DFT results

r²SCAN predicts that HgMg17Si9 [R3, no. 146] has a bulk modulus of 58 GPa. GGA-PBEsol predicts that Nb5Ta2Zr [I4/mmm, no. 139] has a bulk modulus of 174 GPa. phonons alone in PBEsol, at 300 K gives Zr5In3B [P63/mcm] a mean free path of electrons at 300 K of 2.7 nm. phonons alone in PBEsol, at 300 K gives Sc2Au3Ga5 [Cmc21] a mean free path of electrons at 300 K of 7.8 nm. the Boltzmann equation for a metal (r²SCAN, scaled by Ziman's formula, with PBEsol's spin-orbit correction) gives SnCo3Ge2 [P-62m, no. 189] a phonon-limited resistivity at 77 K by Ziman's formula in r2SCAN, with any correction for spin-orbit coupling of 1.23 μΩ cm. r²SCAN+rVV10 gives a SnAg3Ge3SiP6(201) slab [Fmm2, no. 42] (remark: may be polar) a surface energy of 1.05 J/m2. r²SCAN gives a CuCaLiSiS4(001) slab [I-4, no. 82] a surface energy of 0.41 J/m2. r²SCAN, harmonic gives Be8Ni4Co [I4/mmm, no. 139] a lowest optical phonon at Γ (negative if imaginary) by r2SCAN of 106 cm⁻¹, a highest phonon at Γ without the LO shift by r2SCAN of 597 cm⁻¹, a lowest phonon among the waves that double the cell (negative if imaginary) by r2SCAN of 55 cm⁻¹, a most imaginary phonon (negative, or 0 if there is none) by r2SCAN of 0 cm⁻¹, a top of the phonon spectrum by r2SCAN of 600 cm⁻¹ and a mean phonon frequency by r2SCAN of 385 cm⁻¹. r²SCAN gives a Cu4B9Se9(111) slab [P-1, no. 2] an ionization energy of 5.55 eV. r²SCANh gives MoTiLi2O6 [R3, no. 146] a net magnetic moment of 0.00 μB/atom. r²SCAN gives CuBe [P213] a shear modulus of 25 GPa and a Young's modulus of 70 GPa. r²SCAN predicts that Zn3BeS4 [P-4m2] has a net magnetic moment of 0.00 μB/atom.